Within DFT (r2SCAN), monoclinic CsHSO₄ is found to have a frequency of the most intense IR-active phonon of 2934 1/cm, an absolute infrared intensity of the most intense band of 2069 km/mol, an infrared intensity sum of 5777 km/mol and a highest infrared-active longitudinal optical mode frequency of 3038 1/cm.
defect chalcopyrite CdIn₂Te₄ was studied in r²SCAN+rVV10 and r²SCAN, where its frequency of the most intense IR-active phonon equals 161 1/cm, its absolute infrared intensity of the most intense band equals 309 km/mol, its infrared intensity sum equals 900 km/mol and its highest infrared-active longitudinal optical mode frequency equals 185 1/cm.
Within r²SCAN+rVV10 and r²SCAN, SrCuPS4 (space group I-4) is found to have a frequency of the most intense IR-active phonon of 525 1/cm, an absolute infrared intensity of the most intense band of 1001 km/mol, an infrared intensity sum of 1951 km/mol and a highest infrared-active longitudinal optical mode frequency of 553 1/cm.
Within DFT (r2SCAN), ZnO (space group P6₃mc, hexagonal) is found to have a frequency of the most intense IR-active phonon of 392 1/cm, an absolute infrared intensity of the most intense band of 671 km/mol, an infrared intensity sum of 1014 km/mol and a highest infrared-active longitudinal optical mode frequency of 562 1/cm. As measured, ZnO (wurtzite, P63mc) has a zone-centre LO phonon of 580 cm⁻¹ (A1, bulk).